Calculated properties

With r²SCAN+rVV10, we obtain for Ge2MgSb4Sn (space group Cm) (remark: doubtful: it includes the strain energy of another functional's geometry) an energy of formation of 0.1 eV/atom.

Calculations on InB3N4 (space group P-43m) with PET-MAD-S 1.6 (machine-learned potential) yield an energy of formation of -0.3 eV/atom.

Calculations on C5HfNb2Ta2 (space group R-3m) with PET-MAD-S 1.6 (machine-learned potential) yield an energy of formation of -0.8 eV/atom.

Calculations on TiGe2 (space group Immm) with PET-MAD-S 1.6 (machine-learned potential) (remark: doubtful: it relaxed to a cell whose proportions differ from the given one's by over 8%) yield an energy of formation of -0.2 eV/atom.